{"formula": "Mg₈Mo₁₆O₅₅Te", "sg": "P1, triclinic", "xc": "HSE06", "enthalpy of formation [eV atom⁻¹]": -2.12}
{"formula": "nickel digermanide", "sg": "Cmcm, orthorhombic", "xc": "r2SCAN", "atomic volume [Å3/atom]": 17.9}
{"formula": "Cu2SiSe3", "sg": "Cc", "xc": "HSE06", "calculated minimum direct energy gap [eV]": 1.57, "calculated E_g^SOC [eV]": 1.52}
{"formula": "disodium ditungstate", "sg": "Cmce, orthorhombic", "case": "calcium at the sodium position", "xc": "the study of a defect in HSE06 (on r²SCAN's structures)", "HSE06 donor ionization energy [eV]": 0.69, "deepest defect level from the nearest band edge (HSE06) [eV]": 0.69}
{"formula": "NbPd3Te", "sg": "Amm2", "case": "(001) surface", "xc": "RPBE", "hydrogen adsorption energy calculated with the RPBE functional [eV]": -0.07}
{"formula": "LiMoF₇", "sg": "P2₁3, cubic", "xc": "r²SCAN+U+rVV10", "net magnetization [Bohr magnetons per atom]": 0.00}
{"formula": "Na₂₃AuSi₁₂O₃₆", "sg": "P1, triclinic", "case": "(21̄0) surface plane", "xc": "r2SCAN", "surface energy [J/m²]": 0.45}
{"formula": "ZnGa₂SiAs₄", "sg": "I4̄2m, tetragonal", "case": "(102) surface plane", "xc": "r2SCAN", "remark": "on (102), N next to Si, H to As", "activation barrier E_a for NH₃(ads) dissociation calculated with the r2SCAN functional [eV]": 0.86, "transition-state (TS) energy for NH₃ splitting at the r2SCAN level [eV]": -0.68, "r²SCAN co-adsorption energy of adjacent NH₃ fragments [eV]": -1.32}
{"formula": "Lu₂NiSb₂", "sg": "P4̄m2, tetragonal", "case": "hydrogen interstitial defect", "xc": "r2SCAN", "H binding energy (one added atom) [eV]": -0.39, "relaxation volume Ω_rel of an interstitial hydrogen atom [Å^3]": 0.3, "M_tot(host cell + one H atom) − M_tot(host cell) [μ_B]": 0.00}
{"formula": "Cd3TeSeS", "sg": "P3m1", "xc": "HSE06", "calculated energy band gap [eV]": 0.87}
{"formula": "Nb₃WIr₂Pt₆", "sg": "Pmm2, orthorhombic", "case": "(001) surface plane", "xc": "r2SCAN", "surface energy [J/m²]": 2.36}
{"formula": "La₇Pt₄Sn₂", "sg": "I4cm, tetragonal", "xc": "r2SCAN", "enthalpy of formation [eV atom⁻¹]": -1.05}